Computed values

1. ordered Sr0.5Ca0.5Cl2 in I41/a: r2SCAN+rVV10 ΔHf -2.84 eV/atom